| formula | symmetry | case | method | remark | result |
|---|---|---|---|---|---|
| Cd4SeSTe2 | #39 | - | optPBE-vdW | - | lowest zone-center optical phonon frequency (negative if imaginary) 28.86 cm-1 |
| Ru12Al2Ga | I4/m | - | BLYP | doubtful: it includes the strain energy of another functional's geometry | ΔE_f -0.01 eV per atom |
| Pt2MnHf | #123 | - | LDA (VWN) | - | net magnetization 0.72 μ_B/atom |
| FeTi2 | #139 | - | PBEsol+DMFT | - | calculated energy gap 0.00 eV |
| Rb3CrSe4 | I-43m | - | r2SCAN | - | net magnetization 0.12 μ_B/atom |
| VNb2Ta2N5 | #187 | - | WC | doubtful: it includes the strain energy of another functional's geometry | ΔE_f -1.52 eV per atom |
| FeAcO6I | #149 | - | SevenNet-0 (machine-learned potential) | - | volume 15.3 Å^3/atom |
| MnSn2Te2F2 | #115 | - | PBEsol | doubtful: the gap is so narrow that the bands may be inverted | directional harmonic mean hole mass ⟨1/m_h*⟩⁻¹ 0.611 m_0 |
| Al2PtCo3Ir2 | #47 | - | r²SCAN+rVV10 | - | density of states within about 0.2 eV of the Fermi energy 0.481 states/eV per atom; spin polarization near the Fermi level -40.31 %; highest spin moment of any atom 1.971 μ_B |
| Al5Ni3RhRu | #99 | - | PET-OMat-S (machine-learned potential) | without LO-TO splitting | highest optical phonon frequency at Γ 386 cm-1 |
| CaSn2Te3 | P-3m1 | -1% biaxial strain in the (0001) plane | HSE06 | - | calculated smallest direct gap 0.952 eV; directional harmonic mean hole mass ⟨1/m_h*⟩⁻¹ 0.141 m_0; elastic strain energy 1.399 meV per atom; mean in-plane stress σ_∥ (positive = tensile) -0.670 GPa |
| VNi7 | P-6m2 | - | PBEsol | - | ΔE_f -0.10 eV per atom |